Simulation summary

* RbTaN$_{2}$ (I$\bar{4}$2d): r2SCAN with the gap of HSE06, with independent particles film's extinction coefficient k at 248 nm 1.56, film's refractive index n at 248 nm 1.94
* K$_{3}$Na$_{2}$LiAsP$_{17}$ (P1): HSE06 formation energy -0.4 eV/atom
* TaMo$_{3}$ (Fm$\bar{3}$m), spin-orbit: if heavy: the Boltzmann equation for a metal (r2SCAN, scaled by Ziman's formula, with PBEsol's spin-orbit correction) phonon-limited resistivity at 77 K by Ziman's formula in r2SCAN, with any correction for spin-orbit coupling 0.69 μΩ cm
* Ba$_{3}$PbO (P6$_{3}$/mmc), (11$\bar{2}$1) surface plane: r2SCAN (remark: may be polar) surface energy 0.6 J/m2